Formula; Symmetry; System; Functional; Remark; Result
a-InZnO (In:Zn = 1:3); -; "O atom (neighbours Zn at 1.94 Å (which has 3 O), Zn at 1.95 Å (4 O), In at 2.10 Å (6 O), Zn at 2.16 Å (4 O); 2.48 Å from the defect) at interstitial H (charge -1; as H on metal; nearest metals Zn at 1.7 Å, Zn at 1.8 Å, Zn at 2.5 Å, Zn at 2.6 Å and Zn at 3.0 Å)"; r²SCAN; "not checked against measurements; a learned potential made the glass; usually not the lowest form at this charge; includes a lasting rearrangement of the glass; without the cell's charged background, about 0.2 eV higher per unit of positive charge; with the core hole its sign may differ"; "initial-state O 1s core-level binding energy shift relative to the O average in the defect-free film -0.45 eV; initial-state ΔBE(O 1s) vs. the same atom without the defect -0.63 eV"
IGZO (InGaZnO4); No. 10; S_O, ordered cation arrangement, at the O site with 2 Ga and 2 Zn nearest neighbours, mean distance 2.03 Å, net magnetization 1 μB in charge state +1 and 0 μB in charge state 0, metastable structure in charge state 0; HSE06 + one-dimensional multiphonon theory; "one charge is never the lowest (negative U); other routes probably dominate; depends on where the coupling is taken; such values missed their lab check badly, and real capture can be far faster"; "direct NMP electron capture cross section, 300 K, charge state +1 3.9e-21 cm²; direct NMP electron capture cross section, 150 K, charge state +1 3.1e-22 cm²; direct NMP electron capture cross section, 450 K, charge state +1 4e-20 cm²; direct multiphonon rate coefficient for electron capture at T = 300 K into the defect with initial charge q = +1 9.1e-14 cm³/s; apparent activation energy for thermally activated electron capture, from σ_n(T) near 300 K, capture at charge +1 0.14 eV"
w-AlN with 6.25% Hf and 2.08% compensating vacancies on the cation sublattice; -; (0001) film, biaxial strain ε = -3%, one quasi-random cation arrangement in an Al44Hf3N48 cell; r²SCAN+rVV10; -; "mean q_B(Al) 2.50 e; mean q_B(Hf) 2.32 e; mean q_B(N) -2.44 e"
β-silicon nitride; -; C_Si–B_Si center, charge +1, spin 1, about Cs symmetry, nucleus: N with 3 Si at 1.70 to 1.73 Å, 2.59 Å from the atom with the most spin; HSE; -; "¹⁴N HFC principal value A_ii (lowest in magnitude) 1.05 MHz; ¹⁴N A-tensor eigenvalue of intermediate magnitude 1.15 MHz; largest-magnitude principal component of the nitrogen-14 hyperfine interaction 8.11 MHz; core polarisation term of the ¹⁴N isotropic HFCC -2.16 MHz"
N(CH3)2 ligand loss, Hf(N(CH3)2)(NH3)* → Hf(NH3)* + N(CH3)2*, on the Hf/N-terminated (100) face of HfN; -; -; rev-vdW-DF2; "this method puts whole depositions too far uphill; the program warned about an electronic state"; Δ_rE for separately adsorbed species 1.00 eV
reaction RhO2⁺(g) → RhO(g) + O⁺(g); -; -; ωB97M-V//ωB97X-D3(BJ); "not checked against measurements; unsure, as CCSD(T) disagrees; the double hybrid and the other functionals disagree; spin-contaminated"; D(0 K) 7.56 eV
m-hafnia; -; Rh_i, total magnetization (μB): 1 for q = +2, 0 for q = +1; HSE; such barriers missed their lab check, and real ones can be far lower; "classical thermal barrier for electron capture from the 1D configuration-coordinate model, starting charge state +2 1.52 eV; nonradiative electron capture barrier in the Marcus approximation, charge state +2 before capture 1.74 eV"
a-InGaZnO (In:Ga:Zn = 3:1:2); -; Ga atom (bonded to 5 O at 1.87 to 2.07 Å), defect-free, melt-quenched sample 4; LAK on r²SCAN geometries; "such values missed their lab check; a learned potential made the glass"; NQCC C_Q for Ga-71 -13.1 MHz
an isolated pair of neutral B and Te atoms; -; lowest electronic state found, relative to the separate atoms; scalar-relativistic ωB97M-V; not checked against measurements; "potential energy of interaction with the atoms 1 Å apart 53.07 eV; potential energy of interaction with the atoms 1.1 Å apart 34.14 eV; potential energy of interaction with the atoms 1.2 Å apart 20.99 eV; potential energy of interaction with the atoms 1.3 Å apart 11.85 eV; potential energy of interaction with the atoms 1.4 Å apart 5.645 eV; potential energy of interaction with the atoms 1.5 Å apart 1.560 eV"
nickel (Ni); No. 225; N–vacancy complex, FM, with equilibrium vacancies, at 1 bar N2, compound formation neglected; PBEsol on rescaled RPBE geometries; not checked against measurements; "common logarithm of the equilibrium N-to-host atom ratio in solid solution at 100 °C -25.9; common logarithm of the equilibrium N-to-host atom ratio in solid solution at 400 °C -16.0; common logarithm of the equilibrium N-to-host atom ratio in solid solution at 800 °C -11.4"
MgO(111) (hydroxylated, initial bridging OH: 13.1 nm⁻², OH replaced by Cl: 9.8 nm⁻²); -; simulation cell with a 0.92 nm² cross-section parallel to the surface; r²SCAN+rVV10; "a rebuilt layer, which a real surface needn't reach; this coverage is unstable against its neighbours, or a lower structure was missed"; E_v of the slab's upper half relative to E_vac -7.61 eV
freestanding ZnO thin film with (10-10) orientation and 5 cation layers derived from the wurtzite structure (P63mc); -; pristine surface; r²SCAN+rVV10; "not checked against measurements; the k-mesh can miss a band edge"; "average ionization potential of the two surfaces 5.92 eV; mean electron affinity of the two faces 4.75 eV; computed band gap E_g (counting any surface states) 1.16 eV"
rearranged OH-bearing amorphous SiO2 surface at an adsorbed HF coverage of 4.1 nm⁻²; -; reaction HF(g) → HF(surface, split or whole), simulation cell with a 1.45 nm² cross-section parallel to the surface; RPA@PBEsol//r²SCAN+rVV10; "not checked against measurements; a rebuilt layer, which a real surface needn't reach; one patch of a glass that a learned potential made"; average reaction energy from zero to this coverage -0.82 eV
reaction Pt(PF3)4(g) + SiH3CH3(g) → PtSi(s) + 4 PF3(g) + H2(g) + CH4(g); -; -; r²SCAN+rVV10//rev-vdW-DF2; this method missed its lab check, putting depositions too far uphill; "reaction energy (electronic) 0.70 eV; thermodynamic driving force as ΔG of reaction at 200 °C, each gas at 1 bar -2.27 eV; thermodynamic driving force as ΔG of reaction at 300 °C, each gas at 1 bar -2.83 eV; thermodynamic driving force as ΔG of reaction at 400 °C, each gas at 1 bar -3.39 eV"
hfac ligand loss on Cu(111) (Zn(C2H5)(hfac)* → Zn(C2H5)* + hfac*); -; hfac: hexafluoroacetylacetonate; RPBE//rev-vdW-DF2; this method puts whole depositions too far uphill; Δ_rE for separately adsorbed species 0.21 eV
CHNH2* dissociation to CHNH* + H* over Si-terminated TiSi(210) (lattice constants b < c < a); -; -; RPBE//rev-vdW-DF2; not checked against measurements; Δ_rE for separately adsorbed species 0.38 eV